Simulation summary

When V(Zn)[0] (site 1 of 6) in ordered Cd₀.₂₅Zn₀.₇₅O (Pm, #6) (32-atom supercell, referenced to the pure elements) is calculated with GGA-PBEsol, the ΔEf is 5.66 eV.

We ran GGA-PBEsol on a neutral Sr interstitial in Sr2Mg5In3 (P-4m2) (30-atom cell, from the pure elements) (remark: doubtful) and found that its ΔEf is -0.06 eV.

We ran GGA-PBEsol on a neutral In-on-Ag antisite (site 2 of 3) in AuAg5In2 (Pbam) (32-atom cell, from the pure elements) and found that its ΔEf is 0.32 eV.

We ran GGA-PBEsol on a neutral Nb-on-Ti antisite in TiNbMo2 (F-43m) (32-atom cell, from the pure elements) and found that its ΔEf is -0.09 eV.

When V(Ti)[0] in ZrTiSn (P31m, #157) (27-atom supercell, referenced to the pure elements) is calculated with GGA-PBEsol, the ΔEf is 1.89 eV.

When V(Rh)[0] (site 1 of 4) in Rh₉Co₂Zn (P4/mmm, #123) (48-atom supercell, referenced to the pure elements) is calculated with r²SCAN, the ΔEf is 1.60 eV.

We ran GGA-PBEsol on V(Cd)[0] (next to 2 Se and 2 Te) in Mg₂Cd₂Se₃Te (Cm, #8) (32-atom supercell, referenced to the pure elements) and found that its ΔEf is 2.67 eV.

When a neutral Sn-on-In antisite (site 1 of 2) in Ba5In2Sn (Fmmm) (32-atom cell, from the pure elements) is calculated with PET-MAD-S 1.6 (machine-learned potential), the ΔEf is -0.81 eV.

When a neutral B interstitial in ScRhZn4 (F-43m) (24-atom cell, from the pure elements) is calculated with HSE (remark: doubtful: it includes the strain energy of another functional's geometry), the ΔEf is 3.09 eV.

When V(B)[0] in AlB2-type hafnium diboride (P6/mmm, #191) (24-atom cell, Hf-rich growth conditions) is calculated with MACE-MPA-0 (machine-learned potential), the ΔEf is 1.10 eV.

We ran mBEEF on V(Y)[0] in Y₂ScN₃ (Cmc2₁, #36) (36-atom supercell, referenced to the pure elements) (remark: doubtful: it includes the strain energy of another functional's geometry) and found that its ΔEf is 9.38 eV.

When V(Fe)[0] in Ba₃TiFe₂O₉ (P3̄m1, #164) (30-atom supercell, referenced to the pure elements) is calculated with SCAN+rVV10 (remark: doubtful: it includes the strain energy of another functional's geometry), the ΔEf is 6.37 eV.

When V(Hg)[0] (next to 4 S) in Hg₂Zn₅S₆Se (P1, #1) (28-atom supercell, referenced to the pure elements) is calculated with TM (remark: doubtful: it includes the strain energy of another functional's geometry), the ΔEf is 2.36 eV.

We ran GGA-PBEsol on V(Au)[0] in Ti₃Ru₂Au (P4/mmm, #123) (24-atom supercell, referenced to the pure elements) and found that its ΔEf is 1.95 eV.

When Te(Be)[0] in Mg₂BeCd₃Te₆ (P3m1, #156) (48-atom supercell, referenced to the pure elements) is calculated with HSE, the ΔEf is 1.53 eV.

When Ir(In)[0] in Ba₃Ir₄In₄ (I4̄2m, #121) (33-atom supercell, referenced to the pure elements) is calculated with MS0 (remark: doubtful: it includes the strain energy of another functional's geometry), the ΔEf is 1.26 eV.

We ran r2SCAN+D3(BJ)-ATM on Asᵢ[0] in ordered In₀.₇₅Al₀.₂₅As (R3m, #160) (48-atom supercell, referenced to the pure elements) (remark: doubtful: it includes the strain energy of another functional's geometry) and found that its ΔEf is 2.25 eV.

We ran GGA-PBEsol on V(Zn)[0] (site 1 of 3) in Cd₃Zn₃S₄Te₂ (Cm, #8) (36-atom supercell, referenced to the pure elements) and found that its ΔEf is 1.71 eV.

When a neutral Co vacancy (site 2 of 2) in Co4PtNi3 (Pmma) (32-atom cell, from the pure elements) is calculated with r²SCAN, the ΔEf is 1.53 eV.

We ran GGA-PBEsol on V(Al)[0] (next to 10 Al and 4 Cr) in CrAl₂ (Cmcm, #63) (48-atom cell, Cr-rich growth conditions) and found that its ΔEf is 1.19 eV.

When a neutral Hf vacancy (3-fold site) in Hf2Ti6C5 (Cm) (26-atom cell, from the pure elements) is calculated with r²SCAN, the ΔEf is 4.25 eV.

We ran HSE on a neutral N vacancy (site 2 of 3) in Zr5TiN6 (P-3m1) (36-atom cell, from the pure elements) (remark: doubtful: it includes the strain energy of another functional's geometry) and found that its ΔEf is 2.77 eV.

When V(Zn)[0] (site 1 of 3) in ordered Mg₀.₁₂₅Zn₀.₈₇₅S (P3m1, #156) (32-atom supercell, referenced to the pure elements) is calculated with r²SCAN, the ΔEf is 4.71 eV.

When a neutral H interstitial in BaPd2Al5 (Immm) (32-atom cell, from the pure elements) is calculated with GGA-PBEsol, the ΔEf is -0.32 eV.

When V(Na)[0] (site 1 of 2) in NaMoO₂ (P1̄, #2) (32-atom supercell, referenced to the pure elements) is calculated with GGA-PBEsol, the ΔEf is 0.69 eV.

We ran PET-OMat-S (machine-learned potential) on V(P)[0] (next to 4 Al) in ordered Ga₀.₂₅Al₀.₇₅P (Amm2, #38) (32-atom supercell, referenced to the pure elements) and found that its ΔEf is 3.83 eV.

We ran r2SCAN+rVV10 on V(Rh)[0] in RhBi₄ (C2/m, #12) (30-atom cell, Rh-rich growth conditions) (remark: doubtful: it includes the strain energy of another functional's geometry) and found that its ΔEf is 1.15 eV.

When As(P)[0] in B₄PAsSb₂ (I4̄2m, #121) (40-atom supercell, referenced to the pure elements) is calculated with r2SCAN+D3(BJ) (remark: doubtful: it includes the strain energy of another functional's geometry), the ΔEf is 0.58 eV.

We ran HSE on Auᵢ[0] in Ni₃Au₂CuSn₆ (P3̄1m, #162) (36-atom supercell, referenced to the pure elements) (remark: doubtful: it includes the strain energy of another functional's geometry) and found that its ΔEf is -0.03 eV.

When V(Ag)[0] in CoAgAl₂ (Fm3̄m, #225) (32-atom supercell, referenced to the pure elements) is calculated with GGA-PBEsol, the ΔEf is -0.39 eV.

When Oᵢ[0] in CaMg₄Rh (Pmma, #51) (48-atom supercell, referenced to the pure elements) is calculated with HSE (remark: doubtful: it includes the strain energy of another functional's geometry), the ΔEf is -4.58 eV.

We ran SevenNet-l3i5+D3(BJ) (machine-learned potential) on Cuᵢ[0] in Ba₂ZrTiO₆ (Fm3̄m, #225) (30-atom supercell, referenced to the pure elements) and found that its ΔEf is 4.45 eV.